Simulation summary

In3GaAl3P7 (space group No. 160); DFT-PBEsol; mean atomic volume 22.4 Å3/atom
Ce3GeN (space group No. 221); PET-OMat-S (machine-learned potential); mean atomic volume 22.2 Å3/atom